Computed values

The neutral point defect V_Nb in Ga3 Nb5 [I4/mcm] (site 4b at 0 0.5 0.25, Nb-rich) was studied in DFT-r2SCAN, where its formation energy without structural relaxation equals 2.80 eV and its change in total magnetization equals 0.0 μ_B.